Simulation summary

Task: estimate the HSE06 + SOC result for mobile holes (h⁺) in SrAlO(BO3) (#56) (remark: The holes are so heavy that they may hop rather than move in bands, which the calculation assumes).
Answer: Seebeck coefficient α for a doping density of 1e+18/cm³ at 600 K 799 μV/K, Seebeck coefficient α for a doping density of 1e+19/cm³ at 600 K 601 μV/K, Seebeck coefficient α for a doping density of 1e+20/cm³ at 600 K 402 μV/K and Seebeck coefficient α for a doping density of 1e+21/cm³ at 600 K 202 μV/K

Q: What does r2SCAN give for Sr3Ga3SbSi2O14 (#150) (T = 300 K)?
A: The median heat-carrier MFP is 11 nm, the median speed of heat-carrying phonons is 2.5 km/s and the median τ of heat-carrying phonons is 4.1 ps.